DFT results

an InGaAs (37.5% In)/In0.5Al0.5As0.5P0.5 heterostructure on a (001) In0.375Ga0.625As substrate was studied in HSE06+SOC, where its conduction band offset ΔE_c (positive if lower in In0.375Ga0.625As) equals 0.705 eV, its valence band offset ΔE_v (positive if lower in In0.5Al0.5As0.5P0.5) equals 0.466 eV, its computed E_g(In0.375Ga0.625As) equals 0.743 eV and its computed E_g(In0.5Al0.5As0.5P0.5) equals 1.91 eV.
Within r2SCAN+rVV10, Pb2OClF(010) with a NaYS2(10-14) overlayer is found to have a work per unit area to separate the interface into two free surfaces of 0.428 J m⁻², a shortest nearest-neighbor distance across the interface of 2.67 Å and an interface dipole (ID) of -0.297 eV.
MgO(100) with a FeRh(100) overlayer, coincidence cell 2 was studied in r2SCAN+rVV10 with HSE06 band edges (remark: this method failed a lab check: a barrier's change between two metals on one substrate), where its φ_Bn equals 3.17 eV and its φ_Bp equals 3.52 eV.
PdCoO2 on Ge(110) was studied in r2SCAN with HSE06 band edges (remark: this method failed a lab check: a barrier's change between two nitrides or other such compounds on Si or Ge), where its φ_Bn equals 0.394 eV and its φ_Bp equals 0.259 eV.
Within r2SCAN+rVV10 with HSE06 band edges, the hexagonal CdSe(10-10)/Ag4SiO4(101) heterojunction is found to have a valence band offset ΔE_v (positive if lower in Ag4SiO4) of -0.0369 eV and a conduction band offset ΔE_c (positive if lower in Ag4SiO4) of -0.377 eV.
tetragonal PtAlSbO6 (P4_2nm) was studied in HSE06, where its computed energy band gap equals 3.3 eV.
ZrSiO4(100) with a RuO2(100) overlayer, coincidence cell 3 was studied in r2SCAN+rVV10 with HSE06 band edges (remark: this method failed a lab check: a barrier's change between two metals on one substrate), where its φ_Bn equals 3.13 eV and its φ_Bp equals 3.36 eV.
BeTe(110) with an IrO2(100) overlayer was studied in r2SCAN+rVV10 (remark: this method failed a lab check: work of separation), where its work per unit area to separate the interface into two free surfaces equals 1.90 J m⁻².
P63/mmc K3P(10-10) on Cmc21 Zn2PN3(100), fit 2 was studied in r2SCAN+rVV10 with HSE06 band edges, where its valence band offset ΔE_v (positive if lower in Zn2PN3) equals 1.88 eV and its conduction band offset ΔE_c (positive if lower in Zn2PN3) equals -1.46 eV.
Within r2SCAN+rVV10, InP(110) with a Cu2SiS3(010) overlayer is found to have a work per unit area to separate the interface into two free surfaces of 0.639 J m⁻², a shortest nearest-neighbor distance across the interface of 2.18 Å and an interface dipole (ID) of 0.493 eV.
AgTcO4(001) with a monoclinic BiVO4(010) overlayer was studied in r2SCAN+rVV10, where its work per unit area to separate the interface into two free surfaces equals 0.974 J m⁻², its shortest nearest-neighbor distance across the interface equals 2.48 Å and its interface dipole (ID) equals 0.0985 eV.
CaGeN2(001) with a GaAs(100) overlayer was studied in r2SCAN+rVV10, where its work per unit area to separate the interface into two free surfaces equals 2.89 J m⁻², its shortest nearest-neighbor distance across the interface equals 1.98 Å and its interface dipole (ID) equals 2.12 eV.